We ran SevenNet-0 (machine-learned potential) on Nb3MoRu2 (P4/mmm, #123) (remark: without LO-TO splitting) and found that its top zone-centre optical mode is 172 cm-1.

We ran CHGNet 0.3.0 (machine-learned potential) on La2CrAlO6 (P4/mmm) (remark: not the ground state; without LO-TO splitting) and found that its top zone-centre optical mode is 717 cm-1.